DFT results

Q: What does PBEsol give for Ni2SbSn [P-6m2, #187] ((0001) biaxial strain, ε = -1.2%)?
A: The phonon-limited basal-plane resistivity at 300 K is 7.026 μΩ-cm, the c-axis electron-phonon resistivity at 300 K is 14.49 μΩ-cm, the total EPC strength λ is 0.277 and the electronic MFP λe (T = 300 K) is 12.57 nm.

Q: What does PET-MAD-S 1.6 (machine-learned potential) give for ordered Sn0.25Ge0.75S2 [P1, #1]?
A: The bulk modulus K is 20 GPa.

Q: What does PBEsol give for ordered KNaS0.5Te0.5 [P4mm, #99]?
A: The formation energy is -1.0 eV atom⁻¹.

Task: estimate the PBEsol result for tantalum monoarsenide [I41md, #109] (under 4 GPa).
Answer: G_VRH 104.3 GPa, Young's modulus (Voigt–Reuss–Hill average) 268.2 GPa, elastic stiffness coefficient c11 330.0 GPa, elastic stiffness coefficient c12 186.3 GPa, elastic stiffness coefficient c13 147.1 GPa and elastic stiffness coefficient c33 275.3 GPa

Task: estimate the PBEsol result for AlNbRu3Ti [Amm2, #38].
Answer: density of electronic states g(E) within roughly 0.2 eV on either side of the Fermi level 0.205 states/eV per atom, G_VRH 120.2 GPa, Young's modulus (Voigt–Reuss–Hill average) 309.1 GPa, ν_VRH 0.285, aggregate compressional wave velocity VP 6.627 km/s and transverse acoustic velocity vT in polycrystalline form 3.631 km/s

Q: What does LDA give for Co4FeTi3 [Im-3m, #229]?
A: The net magnetization is 0.4 Bohr magnetons per atom.

Q: What does r2SCAN give for AgIr3Sr2 [R-3m, #166]?
A: The density of electronic states g(E) within roughly 0.2 eV on either side of the Fermi level is 1.000 states/eV per atom, the ħω_p (directional average) is 3.432 eV, the ab-plane unscreened plasma frequency is 4.038 eV, the Drude plasma energy ħω_p along the c axis is 1.654 eV, the ρ × λ (directional average) is 14.16 10⁻¹⁶ Ω m² and the ab-plane ρ × λ is 10.73 10⁻¹⁶ Ω m².

Q: What does HSE06 give for ordered In0.5Ga0.25Al0.25As [R3m, #160]?
A: The calculated direct band gap is 0.746 eV.